- LaSc2LuO6 (space group P3m1): DD-r²SCANH calculated lowest direct bandgap 6.080 eV
- CaSnF₆ (space group P312), external pressure of 4 GPa: QSGW calculated lowest direct bandgap 12.01 eV